{"compound": "K2ZnGeO4", "space_group": "#29", "method": "DFT-r2SCAN", "E_form [eV per atom]": -1.88}
{"compound": "Po", "space_group": "#166", "method": "r²SCAN+rVV10", "per-atom electron population of the occupied Po(6p) states": 4.0, "polonium 6p band centre (filled states only, Fermi level at zero) [eV]": -3.10}
{"compound": "Y3CoGa5", "space_group": "P-62m", "method": "DFT-r2SCAN", "small-sphere absorption in water over the 400–700 nm range [μm²/μm³]": 12, "small-sphere absorption in water over the 700–1350 nm range [μm²/μm³]": 4.5}
{"compound": "MgGaAlF6", "space_group": "#149", "method": "r²SCAN shifted to the HSE06 gap", "optical absorption edge at 1 μm⁻¹ (direct transitions only) [eV]": 6.06, "calculated absorption onset relative to the band gap [eV]": 0.18, "optical absorption edge at 10 μm⁻¹ (direct transitions only) [eV]": 6.08, "α_direct at λ = 589 nm [per μm]": 0.00, "photovoltaic efficiency limit of a 0.5 μm film from direct optical transitions [%]": 0.0}
{"compound": "Sc7Te", "space_group": "#63", "method": "DFT-r2SCAN", "net magnetic moment μ [μB per atom]": 0.00}
{"compound": "BaAg2Ga3", "space_group": "#63", "method": "DFT-r2SCAN", "calculated electronic band gap [eV]": 0.00}
{"compound": "Cs2Se2Cl", "space_group": "C2/m", "method": "r²SCAN+rVV10", "reflectance at 450 nm [%]": 17, "reflectance at 550 nm [%]": 12, "reflectance at 633 nm [%]": 18, "reflectance at 650 nm [%]": 19}
{"compound": "Zr4Ni3Rh", "space_group": "#25", "method": "DFT-r2SCAN", "N_4d(E_F) of Zr in states/(eV·Zr atom)": 0.83, "N_3d(E_F) of Ni in states/(eV·Ni atom)": 0.26, "N_4d(E_F) of Rh in states/(eV·Rh atom)": 0.21}
{"compound": "K3Y3PuS8", "space_group": "#166", "method": "r²SCAN+rVV10", "atomic volume [Å3/atom]": 27.2}
{"compound": "BaBe2Cl6", "space_group": "#15", "method": "r²SCAN+rVV10", "energy separation ΔE to the next valence band [eV]": 0.13}
{"compound": "Y5Ru2Bi", "space_group": "I4/mcm", "method": "DFT-r2SCAN", "density of states at the Fermi energy [per eV per atom]": 0.87}
{"compound": "La5RuIn", "space_group": "#123", "method": "DFT-r2SCAN", "optical dielectric constant (real part, 633 nm)": -4.3, "imaginary part of the dielectric constant at a wavelength of 633 nm": 21}